Crystal & Space group & Theory & Remark & Mean electron effective mass [electron masses] \\
\hline
GaBNAs & P-6m2, hexagonal & GLLB-SC & - & 0.13 \\
RbCaSbBr6 & P312 & DFT-LDA & doubtful: it relaxed to a cell whose proportions differ from the given one's by over 8% & 0.72 \\
NaFeO6Br & P312, trigonal & TASK & doubtful & 5.32 \\
SrAg2Se2 & P-3m1, trigonal & HLE16 & - & 0.22 \\
Pb5HgS6 & P-3m1 & DFT (PBEsol) & - & 0.16 \\
WTeCl4 & P-1 & HSE06+D3(BJ) & doubtful & 1.43 \\
ordered AgScS0.5Se1.5 & C2, monoclinic & r2SCAN meta-GGA & - & 0.99 \\
Zn3In2Se6 & R3, rhombohedral & DFT (PBEsol) & - & 0.09 \\
Ge2SnS2Te & P3m1, trigonal & HLE17 & - & 0.27 \\
Ca3ZnO4 & Pm, monoclinic & LMBJ & - & 0.54 \\
Be4ZnSe5 & R3m & TASK & - & 0.35 \\
CaGa2As2O7 & R32, rhombohedral & DFT (PBEsol) & - & 1.58 \\
CdAlAsS & R3m, rhombohedral & r2SCAN meta-GGA & - & 0.16 \\
ordered Al0.2Ga0.8N & I4/m, tetragonal & r2SCAN meta-GGA & doubtful & 0.27 \\
ordered Cs0.5Rb0.5KAuBi & Pm, monoclinic & r2SCAN+D3(BJ)-ATM & - & 0.27 \\
Sr2Y2O5 & C2/m, monoclinic & DFT (PBEsol) & doubtful: two programs disagree under PBEsol & 0.42 \\